Simulation summary

Formula, Symmetry, Case, Functional, net magnetic moment μ [Bohr magnetons per atom]
RbV2S2O, P4/mmm, -, HSE06, 0.00
orthorhombic MnFe₃Al₂, No. 65, pressurized to 6 GPa, vdW-DF2, 0.24